compound & symmetry & case & method & remark & result \\
\hline
NH$_2$ on the clean, siloxane-closed (0001) surface of α-quartz SiO$_2$ & - & coverage 0.70 per nm², intact & rev-vdW-DF2//r²SCAN+rVV10 & not checked against measurements & adsorption energy (negative if bound) -0.15 eV \\
isolated Mo⁰–In⁰ atom pair & - & lowest electronic state found, relative to the separate atoms & scalar-relativistic MP2 & not checked against measurements & interaction energy (0.4 Å apart) 5630.3 eV; interaction energy (0.45 Å apart) 4016.3 eV; interaction energy (0.5 Å apart) 2969.9 eV; interaction energy (0.6 Å apart) 1708.2 eV; interaction energy (0.7 Å apart) 999.3 eV; interaction energy (0.8 Å apart) 586.4 eV \\
threefold-coordinated Ga atom with one dangling bond and three N neighbours, near the interface between Si$_3$N$_4$ and the polar faces of GaN & - & 0.6 Å into the GaN from interface 1, the Ga face, (0001), of GaN against Si3N4, total charge 0, reaction: among the atoms of Ga-H + HF, a step that breaks Ga-H, Ga-F, Si-F and N-H and forms Ga-F and H-H & RPBE + transition-state theory with a kT/h prefactor & one path at one site in one model; a more direct path may be much lower; not checked against measurements & log10 of the zero-point-corrected forward rate per second (at 125 °C) -4.1; log10 of the zero-point-corrected forward rate per second (at 400 °C) 3.1; log10 of the zero-point-corrected reverse rate per second (at 125 °C) -0.7; log10 of the zero-point-corrected reverse rate per second (at 400 °C) 5.1 \\
Bi$_4$Cd$_3$Ba$_2$ & Cmce, orthorhombic & r2SCAN structure, axes a < c < b & LAK & without dispersion, so weakly bound layers or chains may lie too far apart & ballistic conductance per area (across the (001) plane) 0.133 ×10¹⁵ S/m²; ballistic conductance per area (across the (100) plane) 0.290 ×10¹⁵ S/m²; ballistic conductance per area (across the (010) plane) 0.0879 ×10¹⁵ S/m²; ballistic conductance per area (across the (110) plane) 0.273 ×10¹⁵ S/m²; ballistic conductance per area (across the (101) plane) 0.255 ×10¹⁵ S/m²; ballistic conductance per area (across the (011) plane) 0.127 ×10¹⁵ S/m² \\
tris(N,N'-diisopropylformamidinato)yttrium adsorbed on bare Cu(111) & - & coverage 0.67 per nm², intact & r²SCAN+rVV10 & - & net Bader charge on the adsorbate -0.03 e; work function change on adsorption -0.80 eV \\
In$_2$O$_3$ in the amorphous phase & - & O atom (neighbours In at 2.05 Å (which has 4 O), In at 2.07 Å (5 O), In at 2.08 Å (5 O)), defect-free, quenched sample 2 & HSE06 ΔSCF on r²SCAN geometries & not checked against measurements; a learned potential made the glass & core-level O 1s binding-energy shift (relative to its element's mean in the defect-free film) 0.00 eV \\
gas-phase MoO$_2$FCl fragmenting into MoO$_2$Cl and atomic fluorine & - & - & B2GP-PLYP-D3(BJ)//ωB97X-D3(BJ) & not checked against measurements & bond dissociation energy at 0 K 5.64 eV \\
amorphous oxide with a metal composition of In:Ga:Zn = 10:1:1 & - & O atom (neighbours In at 2.22 Å (which has 4 O), In at 2.23 Å (5 O), In at 2.28 Å (5 O), In at 2.48 Å (6 O); 2.76 Å from the defect) at an O vacancy holding one H (charge 0; as H on metal; the missing O was bonded to 4 In; nearest metals In at 1.9 Å, In at 2.3 Å, Zn at 2.6 Å, In at 2.8 Å and In at 2.9 Å) & LAK on r²SCAN geometries & a learned potential made the glass; it may ionize in a larger cell; this form is never the stable one in HSE06 & net s spin on the atom (in its PAW sphere) 0.006 electrons; net p spin on the atom (in its PAW sphere) 0.083 electrons \\
the gas-phase dissociative electron attachment e⁻ + ZrMe(OMe) → ZrMe⁻ + OCH3 & - & - & r²SCAN-D4//ωB97X-D3(BJ) & not checked against measurements; a ground state's spin is unsure & thermochemical threshold energy at 0 K 4.21 eV \\
amorphous InGaZnO4 & - & 24 Zn atoms, defect-free, quenched sample 4 & DFT-r2SCAN & not checked against measurements; a learned potential made the glass & standard deviation over atoms of the initial-state Zn 1s shift 0.28 eV; lowest initial-state Zn 1s binding-energy shift (relative to their mean) -0.42 eV; highest initial-state Zn 1s binding-energy shift (relative to their mean) 0.80 eV \\
alpha-Al2O3 & R-3c & N on O's site next to N on O's site, in its lowest form at each charge & DFT-r2SCAN & not checked against measurements & lowest principal value of the elastic dipole (positive if it expands the crystal) (charge 0) -2.8 eV; middle principal value of the elastic dipole (positive if it expands the crystal) (charge 0) 10.1 eV; highest principal value of the elastic dipole (positive if it expands the crystal) (charge 0) 12.4 eV \\
GaAs & - & $\mathrm{B_{As}}$, in its lowest form at each charge & DFT-HSE06 & - & change in formation energy at a hydrostatic volume change of -1.5% (charge -2, Fermi level at the valence band top) -123 meV; change in formation energy at a hydrostatic volume change of +1.5% (charge -2, Fermi level at the valence band top) 114 meV; change in formation energy at -2% biaxial strain in the (001) plane in the most favourable orientation (charge -2, Fermi level at the valence band top) -356 meV; change in formation energy at +2% biaxial strain in the (001) plane in the most favourable orientation (charge -2, Fermi level at the valence band top) -106 meV; change in formation energy at -1% strain under uniaxial stress along [110] in the most favourable orientation (charge -2, Fermi level at the valence band top) -164 meV; change in formation energy at +1% strain under uniaxial stress along [110] in the most favourable orientation (charge -2, Fermi level at the valence band top) -25 meV \\
interstitial H in amorphous In-Ga oxide (In:Ga = 1:1) & - & - & DD-PBE0 & a learned potential made the glass; not checked against measurements; some of its traps are shallow in r2SCAN, and may ionise in a larger cell & standard deviation over sites of the transition level (+1/-1) 0.17 eV; standard deviation over sites of the transition level (+1/-1, after any downhill hop at each charge) 0.17 eV \\
reaction of adsorbed Ti(CH$_3$)Cl$_3$ with adsorbed AlI$_3$ to give adsorbed Ti(CH$_3$)Cl$_2$ and adsorbed AlClI$_3$ on Al-terminated γ-TiAl(110) & - & - & harmonic transition-state theory on RPBE//rev-vdW-DF2 & a bond is so stretched that an adsorbate may be little more than its pieces; may include the slab's own magnetism; the program warned about an electronic state; the path may rise further; only an estimate, as no saddle converged; a reactant or product has no intact minimum; further bonds break past the saddle & log10 of the backward rate constant in s⁻¹ (300 °C, per site at unit coverages) 10.7 \\
amorphous In-Ga-Zn oxide (In:Ga:Zn = 1:3:6) & - & Zn atom (bonded to 4 O; 2.61 Å from the defect) at an O vacancy (charge +2; the missing O was bonded to 4 Zn; nearest metals Zn at 2.2 Å, Zn at 2.3 Å, Zn at 2.5 Å, Zn at 2.6 Å and Zn at 2.7 Å) & LAK on r²SCAN geometries & such values missed their lab check; a learned potential made the glass & quadrupole coupling C_Q of ⁶⁷Zn 38.8 MHz \\
reactant complex of the gas-phase reaction CoCp(CO) + Si(CH3)(OSiH3)3 → Co(Si(OSiH3)3)(CH3)Cp(CO) & - & triplet; second reactant: a molecular model of a methyl; surface modeled: a low-k organosilicate & ωB97X-D3(BJ) & - & Si-C distance (bond that the reaction breaks) 1.84 Å; Si-C Mayer bond order (bond that the reaction breaks) 1.23; Co-Si distance (bond that the reaction forms) 3.29 Å; Co-Si Mayer bond order (bond that the reaction forms) 0.02; Co-C distance (bond that the reaction forms) 3.32 Å; Co-C Mayer bond order (bond that the reaction forms) 0.02 \\
single Au atom on freestanding 1H-MoSe$_2$ monolayer with one Se vacancy in the top Se layer & - & where it lands from above & r²SCAN+rVV10 & - & Bader charge of Au -0.31 e; Hirshfeld moment of Au 0.10 μB; net spin moment 1 μB; shortest Au-Mo distance 2.70 Å \\
freestanding Hf$_{0.5}$Zr$_{0.5}$O$_2$ membrane with (001) faces and 6 cation layers, derived from the polar oIII polymorph (Pca2_1) & - & polar axis c, Hf and Zr in alternate planes, in-plane lattice relaxed, with areas as cut, with 1 × (OH⁻ added on the positive face and H⁺ added on the negative face) per 26 Å² cell & r²SCAN+rVV10 & not checked against measurements & mean bond length in cation layer 1 (counted from the polarization's positive face) 2.085 Å; mean bond length in cation layer 2 (counted from the polarization's positive face) 2.141 Å; mean bond length in cation layer 3 (counted from the polarization's positive face) 2.137 Å; mean bond length in cation layer 4 (counted from the polarization's positive face) 2.138 Å; mean bond length in cation layer 5 (counted from the polarization's positive face) 2.138 Å; mean bond length in cation layer 6 (counted from the polarization's positive face) 2.099 Å \\
H diffusion into the Si-terminated C54-TiSi$_2$(111) surface & - & axes a < b < c, the most weakly bound atom of an adsorbed layer of 10.3 H atoms/nm² (7 per cell), with the others left on the surface, from its most stable site on the surface to that up to 2.15 Å deep & BEEF-vdW on rescaled rev-vdW-DF2 geometries & not checked against measurements; the clean surface is partly reconstructed; the shallow and deep sites lie at nearly one depth; the layer reconstructs the surface, and other reconstructions may be lower & overall barrier (without zero-point energy) 1.13 eV \\
LaF$_3$(0001) surface & - & reaction La* + 3 F* + 2 C2H6(g) → La vacancy + LaF(C2H5)2(g) + 2 HF(g) at a top La atom (originally bonded to 9 F), 1.33 nm² cell & r²SCAN+rVV10 & this method missed its lab check on which materials etch & overall reaction energy per atom removed 11.87 eV \\
reaction of [Hg(H$_2$O)$_6$]²⁺ with C$_2$H$_7$NO in water to give [Hg(C$_2$H$_7$NO)(H$_2$O)$_3$]²⁺ and 3 H$_2$O & - & ligand, in any protonation state: ethanolamine & LC-ωPBE-D3(BJ)/SMD//B3LYP-D4 with no outer waters & the same calculation in ωB97M-V/SMD missed its lab check; the method's mean absolute error on like measurements is 8.8 log units & log10 of the binding constant at 25 °C 12.9 \\
charge-compensated Gd/Si co-doped polar orthorhombic HfO$_2$ (Pca2_1) with Gd on 12.5% and Si on 6.25% of cation sites and vacancies on 3.12% of O sites & - & stress-free, one quasi-random Hf26Gd4Si2O62 cell, single domain, axis 1 the long one and 3 along the polarization as counted from fluorite & DFT-PBEsol & not checked against measurements; the polar phase is strongly distorted & elastic constant C44 60 GPa; elastic constant C55 45 GPa; elastic constant C66 80 GPa \\
process Ti(NH$_2$)Cl$_2$(a) → Ti(HCl)(NH)Cl(a) at the N/Ti-terminated TiN(100) surface & - & - & harmonic transition-state theory on RPBE//rev-vdW-DF2 & - & log10 of the forward rate constant in s⁻¹ (200 °C) -9.6; log10 of the forward rate constant in s⁻¹ (300 °C) -5.5; log10 of the forward rate constant in s⁻¹ (400 °C) -2.5; log10 of the backward rate constant in s⁻¹ (300 °C) 12.1 \\
TaC & Fm-3m & Si migration by the vacancy mechanism, on Ta's site, paired with a vacancy of Ta & HSE06 on r²SCAN geometries & not checked against measurements; a saddle isn't fully relaxed; a hybrid on so coarse a k-mesh is unreliable in a metal; activation energies built on it missed their lab check & migration barrier (in all three dimensions) 4.49 eV \\
BCl3 adsorbed on amorphous HfO2 with 6.7 F per nm² & - & coverage 0.84 per nm², intact & HSE06-D3//r²SCAN+rVV10 & not checked against measurements; one small patch, and a learned potential made the glass; the surface is metastable, as it has a lower form & adsorption energy (negative if bound) -1.65 eV \\
gas-phase dissociative electron attachment e⁻ + MoCl2(OMe) → MoCl(OMe)⁻ + Cl & - & - & PBE0-D3(BJ)//ωB97X-D3(BJ) & not checked against measurements & thermochemical threshold energy at 0 K 2.75 eV \\
bilayer of H-MoSTe (Te-Mo-S from the bottom) on MoSe2 with its upper layer shifted 5/12 of the cell's long diagonal from AbA AcA stacking & - & sites lettered from the bottom, anions in capitals, strained to a common lattice, AbA BaB is at 1/3 & r²SCAN+rVV10 & not checked against measurements & energy relative to AbA BaB stacking 12.27 meV per unit cell; interlayer spacing between the facing atomic planes 3.499 Å; electrostatic potential step (vacuum above minus below) -1401.3 mV \\
a-In-Ga-O (cation ratio In:Ga = 1:2) & - & Ga atom (neighbours O at 1.83, 1.86, 1.89 and 1.98 Å; H at 2.11 Å; nearest metal Ga at 3.08 Å; 2.11 Å from the defect) at interstitial H (charge 0; as H on metal; nearest metals Ga at 2.1 Å, Ga at 2.5 Å, In at 2.5 Å, Ga at 2.6 Å and Ga at 3.1 Å) & HSE06 on r²SCAN geometries & a learned potential made the glass; this form is never the stable one in HSE06 & net s spin on the atom (in its PAW sphere) -0.007 electrons; net p spin on the atom (in its PAW sphere) -0.003 electrons; net d spin on the atom (in its PAW sphere) 0.009 electrons \\
the gas-phase ligand exchange Pt(acac)2 + AlH(CH3)2 → PtH(acac) + Al(acac)(CH3)2 & - & acac: acetylacetonate & transition-state theory with Eckart tunneling on PBE0-D3(BJ)//ωB97X-D3(BJ) & not checked against measurements; overstated, as the saddle lies below the reactants; the pair may be trapped as a complex & log10 of the rate constant in cm³ molecule⁻¹ s⁻¹ (100 °C, high-pressure limit) -12.7; log10 of the rate constant in cm³ molecule⁻¹ s⁻¹ (200 °C, high-pressure limit) -13.1; log10 of the rate constant in cm³ molecule⁻¹ s⁻¹ (300 °C, high-pressure limit) -13.4; log10 of the rate constant in cm³ molecule⁻¹ s⁻¹ (400 °C, high-pressure limit) -13.6 \\
exchange reaction Rh(CH$_2$CHCH$_2$)$_3$(g) + Al(C$_2$H$_5$)$_3$(g) → Rh(CH$_2$CHCH$_2$)$_2$(C$_2$H$_5$)(g) + Al(CH$_2$CHCH$_2$)(C$_2$H$_5$)$_2$(g) & - & - & ωB97M-V//ωB97X-D3(BJ) & not checked against measurements & reaction enthalpy at 298 K 43.9 kJ/mol; Gibbs energy of reaction at 100 °C and 1 bar 42.4 kJ/mol; Gibbs energy of reaction at 200 °C and 1 bar 41.4 kJ/mol; Gibbs energy of reaction at 300 °C and 1 bar 40.4 kJ/mol; Gibbs energy of reaction at 400 °C and 1 bar 39.3 kJ/mol \\
gaseous AsMe3 & - & name: trimethylarsine & B2GP-PLYP-D3(BJ)//ωB97X-D3(BJ) & - & vertical ionization energy 8.58 eV; adiabatic ionization energy 7.92 eV \\
freestanding ZrO$_2$ membrane with (011) faces and 8 cation layers, derived from the polar oIII polymorph (Pca2_1) & - & polar axis c, with 1 × (O replaced by 2 Cl) on each face per 38 Å² cell, faces named by its polarization as cut & LDA on r²SCAN+rVV10 geometries & not checked against measurements; the film left that phase as it relaxed, and what it became depends on the search & excess energy per surface area (mean of both faces, relative to the crystal and free HCl and H2O at 0 K) 0.663 J/m²; energy relative to the bulk monoclinic (P21/c) phase and free HCl and H2O at 0 K 235.7 meV per cation; vacuum level at the polarization's positive face minus that at its negative face 0.00 eV \\